Calculated properties

r2SCANh predicts that the sodium copper iron oxide Na₄Cu₃FeO₈ (#166) has an energy of formation of -1.3 eV per atom.
r²SCAN gives intermetallic V₄CrOs (#65) a resistivity at 300 K of 7 μΩ cm.
HSE06+D3 gives chalcopyrite cadmium tin diphosphide a calculated band gap of 1.4 eV. In experiments on it, the band gap is 1.17 eV (chalcopyrite).
r²SCAN predicts that Y2FeCo2 (Immm) has a bulk modulus of 92 GPa.
HSE predicts that the lanthanum magnesium oxide La₂MgO₄ (#64) has a complexity factor of the holes in HSE06 of 1.3, a hole mass in HSE06, in the lightest direction of 1.41 mₑ, a hole mass in HSE06, in the heaviest direction of 7.58 mₑ, a least vertical distance from the holes' band to the next, near its edge, in HSE06 of 0.04 eV, an assured complexity factor of the holes in HSE06 of 1.2 and an assured density-of-states mass of the holes in HSE06 of 2.33 mₑ.
HSE06 without spin-orbit coupling, at 300 K predicts that ullmannite-type IrSbS (carriers: holes) has a density-of-states mass of the holes in HSE06 without spin-orbit coupling of 2.44 mₑ.
HSE predicts that Ba2La3Ti3NbO15 (P3c1) has a calculated band gap of 4.3 eV.
DD-r2SCANH gives α-BeH2 (Ibam) a calculated band gap of 8.3 eV.